BEEF-vdW run on hexagonal ScCsTe2 (P63/mmc, hexagonal) finished: C13 = 15.70 GPa, C33 = 53.88 GPa, C44 = 16.91 GPa, ν_H = 0.251, polycrystalline longitudinal sound velocity = 3.168 km s⁻¹, speed of sound (shear waves, polycrystal) = 1.828 km s⁻¹